Calculations on an interstitial B atom at the Σ11 (113)[1$\bar{1}$0] symmetric tilt boundary of fluorite-structured NiSi$_{2}$ (area per solute atom of 0.72 nm²) with r2SCAN (remark: not checked against measurements) yield an E$_{seg}$,min (bulk interstitial reference in NiSi$_{2}$, negative = bound) of -3.19 eV.